DFT-r2SCAN gives Ni5SnS in P4/mmm, #123 an EFG Vzz (Sn) of -1.14 ×10²¹ V/m², an EFG asymmetry parameter η at the Sn site of 0.00, an EFG Vzz (S) of 2.99 ×10²¹ V/m², an EFG asymmetry parameter η at the S site of 0.00, an abs(CQ) for S of 5.01 MHz and a highest ν_NQR(S) of 2.51 MHz.

r2SCAN+rVV10 gives C6H4Au2Cl6N2S2 in C2/c an EFG Vzz (N) of 2.14 ×10²¹ V/m², an EFG asymmetry parameter η at the N site of 0.81, an abs(CQ) for N of 1.06 MHz, a highest ν_NQR(N) of 1.01 MHz, an EFG Vzz (S) of 15.6 ×10²¹ V/m² and an EFG asymmetry parameter η at the S site of 0.21.

DFT-r2SCAN gives Y2FeCoSi2 in P-4m2 an EFG Vzz (Y) of 0.92 ×10²¹ V/m², an EFG asymmetry parameter η at the Y site of 0.13, an EFG Vzz (Fe) of 0.00 ×10²¹ V/m², an EFG Vzz (Co) of -2.57 ×10²¹ V/m², an EFG asymmetry parameter η at the Co site of 0.00 and an abs(CQ) for Co of 26.1 MHz.

r2SCAN+rVV10 gives Sn4SbTeSe2 in P2/m an EFG Vzz (Sb) of 3.52 ×10²¹ V/m², an EFG asymmetry parameter η at the Sb site of 0.03, an abs(CQ) for Sb of 46.3 MHz, a highest ν_NQR(Sb) of 13.9 MHz, an EFG Vzz (Te) of 3.63 ×10²¹ V/m² and an EFG asymmetry parameter η at the Te site of 0.53.

r2SCAN+rVV10 predicts that Na3Bi2SbTe6 in C2/m, #12 has an EFG Vzz (Bi) of 3.16 ×10²¹ V/m², an EFG asymmetry parameter η at the Bi site of 0.09, an abs(CQ) for Bi of 32.2 MHz, a highest ν_NQR(Bi) of 5.36 MHz, an EFG Vzz (Sb) of 1.47 ×10²¹ V/m² and an EFG asymmetry parameter η at the Sb site of 0.20.

r2SCAN+rVV10 predicts that C2H6Cd3I6N2O2 in Pnnm, #58 has an EFG Vzz (N) of -5.43 ×10²¹ V/m², an EFG asymmetry parameter η at the N site of 0.28, an abs(CQ) for N of 2.68 MHz and a highest ν_NQR(N) of 2.20 MHz.

DFT-r2SCAN predicts that Na2Cu2ZrSe4 in C2/m, #12 has an EFG Vzz (Na) of 0.35 ×10²¹ V/m², an EFG asymmetry parameter η at the Na site of 0.93, an abs(CQ) for Na of 0.868 MHz, a highest ν_NQR(Na) of 0.493 MHz, an EFG Vzz (Cu) of 1.56 ×10²¹ V/m² and an EFG asymmetry parameter η at the Cu site of 0.43.

DFT-r2SCAN gives delta-gadolinium pyrosilicate in Pnma, #62 an EFG Vzz (Gd) of 10.1 ×10²¹ V/m², an EFG asymmetry parameter η at the Gd site of 0.58, an abs(CQ) for Gd of 312 MHz and a highest ν_NQR(Gd) of 164 MHz.

r2SCAN+U predicts that ZnVMoO4 in C2/c, #15 has an EFG Vzz (Zn) of 1.16 ×10²¹ V/m², an EFG asymmetry parameter η at the Zn site of 0.32, an abs(CQ) for Zn of 3.41 MHz, a highest ν_NQR(Zn) of 1.00 MHz, an EFG Vzz (V) of -7.41 ×10²¹ V/m² and an EFG asymmetry parameter η at the V site of 0.38.

r2SCAN+rVV10 gives LiBaGaSb2 in I-4m2, #119 an EFG Vzz (Li) of -0.063 ×10²¹ V/m², an EFG asymmetry parameter η at the Li site of 0.00, an abs(CQ) for Li of 0.061 MHz, a highest ν_NQR(Li) of 0.030 MHz, an EFG Vzz (Ba) of 0.53 ×10²¹ V/m² and an EFG asymmetry parameter η at the Ba site of 0.00.

r2SCAN+rVV10 gives Tl3LaY2Te6 in C2/m, #12 an EFG Vzz (La) of 1.33 ×10²¹ V/m², an EFG asymmetry parameter η at the La site of 0.67, an abs(CQ) for La of 6.62 MHz, a highest ν_NQR(La) of 1.35 MHz, an EFG Vzz (Y) of -0.40 ×10²¹ V/m² and an EFG asymmetry parameter η at the Y site of 0.77.

DFT-r2SCAN gives Rh4AsP in P4/mmm, #123 an EFG Vzz (Rh) of -0.84 ×10²¹ V/m², an EFG asymmetry parameter η at the Rh site of 0.18, an EFG Vzz (As) of 0.89 ×10²¹ V/m², an EFG asymmetry parameter η at the As site of 0.00, an abs(CQ) for As of 6.68 MHz and a highest ν_NQR(As) of 3.34 MHz.

r2SCAN+rVV10 gives praseodymium oxyiodide in P4/nmm, #129 an EFG Vzz (O) of 0.55 ×10²¹ V/m², an EFG asymmetry parameter η at the O site of 0.00, an abs(CQ) for O of 0.342 MHz, a highest ν_NQR(O) of 0.103 MHz, an EFG Vzz (I) of -5.57 ×10²¹ V/m² and an EFG asymmetry parameter η at the I site of 0.00.

r2SCAN+rVV10 gives KNa3Au2Sb2 in Pm, #6 an EFG Vzz (K) of -1.13 ×10²¹ V/m², an EFG asymmetry parameter η at the K site of 0.17, an abs(CQ) for K of 1.64 MHz and a highest ν_NQR(K) of 0.825 MHz.

DFT-r2SCAN predicts that TlBiW2O8 in C2/c, #15 has an EFG Vzz (W) of 29.0 ×10²¹ V/m² and an EFG asymmetry parameter η at the W site of 0.76.

DFT-r2SCAN predicts that AgBiO3 in R-3 has an EFG Vzz (O) of -9.99 ×10²¹ V/m², an EFG asymmetry parameter η at the O site of 0.75, an abs(CQ) for O of 6.19 MHz and a highest ν_NQR(O) of 1.71 MHz.

DFT-r2SCAN gives CuNi3Se6 in R3 an EFG Vzz (Cu) of -0.29 ×10²¹ V/m², an EFG asymmetry parameter η at the Cu site of 0.00, an abs(CQ) for Cu of 1.52 MHz and a highest ν_NQR(Cu) of 0.761 MHz.

r2SCAN+rVV10 predicts that InHfTe2 in P-3m1 has an EFG Vzz (In) of 2.58 ×10²¹ V/m², an EFG asymmetry parameter η at the In site of 0.00, an abs(CQ) for In of 48.2 MHz, a highest ν_NQR(In) of 8.04 MHz, an EFG Vzz (Hf) of -8.16 ×10²¹ V/m² and an EFG asymmetry parameter η at the Hf site of 0.00.

DFT-r2SCAN predicts that LaY2In6 in P6/mmm, #191 has an EFG Vzz (La) of -3.82 ×10²¹ V/m², an EFG asymmetry parameter η at the La site of 0.00, an abs(CQ) for La of 19.0 MHz, a highest ν_NQR(La) of 4.07 MHz, an EFG Vzz (Y) of -4.70 ×10²¹ V/m² and an EFG asymmetry parameter η at the Y site of 0.00.

DFT-r2SCAN gives Sc2ZrInN in P4/mmm, #123 an EFG Vzz (Sc) of -6.88 ×10²¹ V/m², an EFG asymmetry parameter η at the Sc site of 0.37, an abs(CQ) for Sc of 36.6 MHz, a highest ν_NQR(Sc) of 7.73 MHz, an EFG Vzz (Zr) of -17.5 ×10²¹ V/m² and an EFG asymmetry parameter η at the Zr site of 0.00.

r2SCAN+rVV10 gives C26H28CoN6O8 in P-1, #2 an EFG Vzz (Co) of -12.1 ×10²¹ V/m², an EFG asymmetry parameter η at the Co site of 0.93, an abs(CQ) for Co of 123 MHz and a highest ν_NQR(Co) of 23.9 MHz.

DFT-r2SCAN gives SrCaZnF6 in P-31c, #163 an EFG Vzz (Sr) of -0.46 ×10²¹ V/m², an EFG asymmetry parameter η at the Sr site of 0.00, an abs(CQ) for Sr of 3.39 MHz, a highest ν_NQR(Sr) of 0.566 MHz, an EFG Vzz (Ca) of 2.43 ×10²¹ V/m² and an EFG asymmetry parameter η at the Ca site of 0.00.

DFT-r2SCAN gives SrCu4Zn9 in I4/mcm, #140 an EFG Vzz (Sr) of 0.34 ×10²¹ V/m², an EFG asymmetry parameter η at the Sr site of 0.00, an abs(CQ) for Sr of 2.54 MHz, a highest ν_NQR(Sr) of 0.424 MHz, an EFG Vzz (Cu) of -0.94 ×10²¹ V/m² and an EFG asymmetry parameter η at the Cu site of 0.71.

r2SCAN+U gives Rb2Co(SO4)2·6H2O Tutton's salt an EFG Vzz (Rb) of 1.50 ×10²¹ V/m², an EFG asymmetry parameter η at the Rb site of 0.77, an abs(CQ) for Rb of 4.85 MHz, a highest ν_NQR(Rb) of 2.66 MHz, an EFG Vzz (Co) of 10.7 ×10²¹ V/m² and an EFG asymmetry parameter η at the Co site of 0.16.